DFT results

We ran PBEsol on a neutral Cd vacancy in MgCdZn2S4 [P3m1] (under +1.5% of biaxial strain in the (0001) plane, 32-atom cell, from the pure elements) and found that its defect formation energy is 3.87 eV. We ran PET-OMat-S (machine-learned potential) on NiCoHfSi2 [P4/nmm, no. 129] and found that its heat of formation is -0.75 eV per atom.